Simulation summary

At the DFT-HSE06 level, Co3Si (P63/mmc, #194) (uniaxial strain ε = +1.5% along [1-100]) shows an average volume per atom of 10.1 Å^3/atom.